Calculated properties

Q: What does r2SCAN give for the Σ13 (431)[-111] symmetric tilt grain boundary in bcc Mo (pulled along its normal at 0 K with the lateral lattice held, 40-site bicrystal 2.7 Å across at its narrowest with boundaries 13 Å apart, 450 eV cutoff, strain counted from the clean bicrystal's length)?
A: The distance between the Mo-Mo neighbours that the load stretches most (at the highest stress) is 2.98 Å, the radius of the largest void, to the nearest nucleus (at the highest stress) is 2.3 Å and the largest lateral slip between neighbouring atoms (at the highest stress) is 0.1 Å.